At the HSEsol level, H2Pb2Se2BrCl in Cm, No. 8 (remark: doubtful: it includes the strain energy of another functional's geometry) shows an energy of mixing from HPbSeBr and HPbSeCl in the C2/m structure of -0.735 meV/atom.